Calculated properties

In3Lu4Ga (P4/mmm) / PET-OMAD-S (machine-learned potential) / K_0 67 GPa
epsilon-Bi2O3, -2.4% biaxial strain in the (001) plane / r²SCAN / orientationally averaged effective hole mass (harmonic average) 0.747 m0 / elastic strain energy 7.486 meV atom⁻¹ / mean in-plane stress (negative in compression) -2.531 GPa
Zr6TiV3Ag2 (Cmmm) / r²SCAN (remark: doubtful) / magnetic moment 0.37 μ_B/atom
CH8AsN3O4 (P21/c), at 8 GPa / HSE06+D3 / theoretical lowest direct bandgap 5.760 eV
Zn2PtO4 (Cmmm) / r²SCAN / theoretical band gap 1.85 eV
C8H12N4 (P-1), -1.2% uniaxial strain along [001] / SCAN0 / theoretical band gap 5.85 eV
Ta3B2 (P4/mbm), +1.5% uniaxial strain along [100], other dimensions held / r²SCAN / electronic DOS in a window of about ±0.2 eV centered on the Fermi energy 0.245 states/eV per atom / elastic strain energy 4.686 meV atom⁻¹ / longitudinal stress in uniaxial tension (+) or compression (−) 7.948 GPa
Nb2CoNi3 (Cmmm) / r²SCAN / atomic volume 12.7 A^3/atom
β-Pt2Si, +3% shear strain between [1-100] and [11-20] / r²SCAN / mean NN distance 2.404 Å / shortest Pt–neighbor distance in the first coordination shell 2.353 Å / distance from Pt to its farthest first-shell neighbor 2.874 Å
Cd5Hg3S7Te (Cm) / HSE06 / density ρ 5.864 g/cm^3 / mean NN distance 2.569 Å / cell parameter a 14.66 Å / unit cell dimension b 8.478 Å / lattice constant c 6.907 Å / angle β between the conventional lattice vectors a and c 90.00 deg
Cr6Al2GaB6 (C2/m) / GGA-PBEsol / electronic DOS in a window of about ±0.4 eV centered on the Fermi energy 0.595 states/eV per atom
Ca2In3Cu2 (C2/m) / r²SCAN / formation energy from the elements -0.33 eV per atom
Ti3Ni3PtBi4 (Cm) / BEEF-vdW (remark: doubtful: it includes the strain energy of another functional's geometry) / formation energy from the elements -0.24 eV per atom
AuCu4Ni2 (P-1) / r²SCAN / atomic volume 12.0 A^3/atom
MnAu2Sn (Fm-3m) / GGA-PBEsol / largest on-site spin moment 3.898 μB
TaZn3 (I4/mmm) / r²SCAN / lowest optical phonon frequency at Γ (imaginary shown as negative) 89.61 cm-1